First-principles data

Mg at the Σ5 (210)[001] symmetric tilt grain boundary in bcc W, 1.11 solute atoms per nm² by DFT-PBEsol (remark: the same calculation in r2SCAN missed its lab check) -> minimum segregation energy over all sites, relative to the most stable bulk W site (negative if bound) -0.73 eV